Simulation summary

Compound, Space group, Case, Functional, Result
ZrNbS3Te, No. 156, in the ZrReS3Te lattice, LDA, electronic DOS in a window of about ±0.2 eV centered on the Fermi energy 0.777 states/eV per atom
LaScFe2O6 (lanthanum scandium iron oxide), No. 155, -, PET-OMat-S (machine-learned potential), cell volume per atom 11.8 Å^3/atom